DFT results

Crystal  Symmetry  System  Functional  Remark  Overall reaction energy per removed atom [eV]
fluorinated monoclinic ZrO2(-111), with 18.0 F per nm²  -  reaction Zr* + 4 F* + H2O(g) → Zr vacancy + ZrF3(OH)(g) + HF(g) at a top Zr atom (originally bonded to 6 F; already out on the surface, 6.4 Å from its lattice site), in a rebuilt form of the surface, 1.33 nm² cell  RPBE//r2SCAN+rVV10  r2SCAN+rVV10 missed its lab check on which materials etch; the surface has many rebuilt forms, and lower ones may exist; the surface is metastable, as it has a lower form  1.46
α-AlF<sub>3</sub>(01-12), 5c site  -  reaction Al* + 3 F* + 3 CF3COOH(g) → Al vacancy + Al(CF3COO)3(g) + 3 HF(g) at a top Al atom (originally bonded to 5 F), in-plane supercell area: 1.92 nm2  ωB97M-V//r2SCAN+rVV10  r2SCAN+rVV10 missed its lab check on which materials etch  5.42
bulk crystalline FeCl<sub>2</sub>  C2/m  etch reaction FeCl2(s) + CH3CN(g) → FeCl2(CH3CN)(g)  r2SCAN+rVV10  -  1.07
amorphous GaF3  -  reaction Ga* + 3 F* + Zn(C2H5)2(g) → Ga vacancy + GaF2(C2H5)(g) + ZnF(C2H5)(g) at a top Ga atom (originally bonded to 5 F), 1.39 nm² cell  HSE06-D3(BJ)//r2SCAN+rVV10  r2SCAN+rVV10 missed its lab check on which materials etch; one site of one small amorphous model  2.06
exposed (100) plane of delta-phase ZnCl<sub>2</sub>  -  reaction Zn* + 2 Cl* + 2 HI(g) → Zn vacancy + ZnI2(g) + 2 HCl(g) at a top Zn atom (originally bonded to 4 Cl), in-plane supercell area: 1.82 nm2  ωB97M-V//r2SCAN+rVV10  r2SCAN+rVV10 missed its lab check on which materials etch  2.00
SnF<sub>4</sub>(001) facet  -  reaction Sn* + 4 F* + N2H4(g) → Sn vacancy + SnF4(N2H4)(g) at a top Sn atom (originally bonded to 6 F), in-plane supercell area: 1.65 nm2  RPBE//r2SCAN+rVV10  not checked against measurements  0.53
bulk Cu2O  Pn-3m  etch reaction 1/2 Cu2O(s) + H(Me2amd)(g) → Cu(Me2amd)(g) + 0.5 H2O(g) (Me2amd = N,N'-dimethylacetamidinate)  rev-vdW-DF2//r2SCAN+rVV10  only r2SCAN+rVV10 has a lab check's verdict  2.45
fluorine-terminated rutile SnO<sub>2</sub>(110) at 9.3 F nm⁻²  -  reaction Sn* + 4 F* + H(Me2amd)(g) → Sn vacancy + SnF3(Me2amd)(g) + HF(g) (Me2amd = N,N'-dimethylacetamidinate) at a top Sn atom (originally bonded to 5 O and 1 F), in-plane supercell area: 1.29 nm2  HSE06-D3(BJ)//r2SCAN+rVV10  r2SCAN+rVV10 missed its lab check on which materials etch; sensitive to the slab's thickness  5.03
fivefold site of ScF<sub>3</sub>(100)  -  reaction Sc* + 3 F* + PEt3(g) → Sc vacancy + ScF3(PEt3)(g) at a top Sc atom (originally bonded to 5 F), in-plane supercell area: 1.62 nm2  rev-vdW-DF2//r2SCAN+rVV10  not checked against measurements; includes a rearrangement of the surface; the vacancy's form may be peculiar to r2SCAN+rVV10  3.66
bulk crystalline InF<sub>3</sub>  R-3c  etch reaction InF3(s) + 2 Htfac(g) → InF(tfac)2(g) + 2 HF(g) (tfac = trifluoroacetylacetonate)  rev-vdW-DF2//r2SCAN+rVV10  only r2SCAN+rVV10 has a lab check's verdict  1.93
bulk crystalline Ga<sub>2</sub>O<sub>3</sub>  C2/m  etch reaction 1/2 Ga2O3(s) + 3 HCl(g) + en(g) → GaCl3(en)(g) + 1.5 H2O(g) (en = ethylenediamine)  HSE06-D3(BJ)//r2SCAN+rVV10  only r2SCAN+rVV10 has a lab check's verdict  -1.73
bulk crystalline ZrF<sub>4</sub>  C2/c  etch reaction ZrF4(s) + 2 CH3CN(g) → ZrF4(CH3CN)2(g)  r2SCAN+rVV10  -  1.28